{"compound": "InAl3Sb4", "space_group": "P-43m", "system": "at 2 GPa", "method": "PBEsol", "calculated band gap [eV]": 0.89}
{"compound": "orthorhombic BeSiAs₂", "space_group": "No. 33", "method": "HSE06", "calculated band gap [eV]": 1.53}
{"compound": "Cs2HfCl4Br2", "space_group": "C2/m", "method": "M11", "calculated band gap [eV]": 10.24}
{"compound": "rhombohedral CdZnS₂", "space_group": "No. 160", "system": "shear strain of +4.5% between the [0001] and [11-20] directions", "method": "r2SCAN", "calculated band gap [eV]": 1.76}
{"compound": "tetragonal Pb₄SeTe₃", "space_group": "No. 123", "system": "(110) in-plane biaxial strain of -1.5%", "method": "HSE06", "calculated band gap [eV]": 0.67}
{"compound": "monoclinic Ag₄AuSn", "space_group": "No. 5", "system": "under uniaxial strain of -3.6% in the [001] direction", "method": "HSE06", "calculated band gap [eV]": 0.00}
{"compound": "rhombohedral diniobium nitride (Nb₂N)", "space_group": "No. 166", "observed": "Nb2N (phase not stated): band gap = 0 eV (a metal, no gap)", "method": "TPSS", "calculated band gap [eV]": 0.00}
{"compound": "monoclinic BaAgBiTe₃", "space_group": "No. 11", "system": "in the BaAgBiSe₃ lattice", "method": "HSE06", "calculated band gap [eV]": 1.57}
{"compound": "trigonal Cs₂PbF₆", "space_group": "No. 164", "system": "at 1.5 GPa", "method": "PBE0", "calculated band gap [eV]": 6.74}
{"compound": "rhombohedral Si₅Ge₃Sn₂", "space_group": "No. 160", "method": "LDA", "calculated band gap [eV]": 0.00}
{"compound": "monoclinic MgCu₂GeTe₃Se", "space_group": "No. 8", "system": "in the MgCu₂SiTe₃Se lattice", "method": "r2SCAN", "calculated band gap [eV]": 0.42}
{"compound": "HfTiMoCu", "space_group": "P4mm", "method": "r2SCAN", "calculated band gap [eV]": 0.00}